{"compound": "As at the Σ11 (332)[1-10] symmetric tilt grain boundary in bcc Mo", "system": "one solute atom per 0.93 nm²", "method": "DFT (r2SCAN)", "remark": "this method missed its lab check", "solute segregation energy to the lowest-energy site from a substitutional site in bulk Mo (negative if bound) [eV]": -0.98}